| crystal | system | functional | remark | surface stress along the cell's 8.81 Å edge (positive if tensile) [N/m] | surface stress perpendicular to the cell's 8.81 Å edge (positive if tensile) [N/m] | magnitude of the shear surface stress along the cell's 8.81 Å edge [N/m] |
|---|---|---|---|---|---|---|
| a free-standing (001) film of 10 cation layers cut from rutile (P42/mnm) GeO2 | 2×2 cell, with 8 H2O taken up on each face per 78 Å² cell | r2SCAN+rVV10 | not checked against measurements | -1.77 | -1.76 | 0.00 |